First-principles data

LAK on r2SCAN geometries run on amorphous phase of InGaZnO₄ (270 K/ps quench), Ga atom (bonded to 5 O; 3.94 Å from the defect) at an O vacancy holding two H (charge +2; as one H on metal and a hydroxyl; the missing O was bonded to 3 Zn; nearest metals Zn at 1.8 Å, Zn at 2.2 Å, Zn at 2.5 Å, Zn at 3.2 Å and In at 3.7 Å) (remark: such values missed their lab check; a learned potential made the glass) finished: C_Q (e²qQ/h) of ⁷¹Ga = -9.8 MHz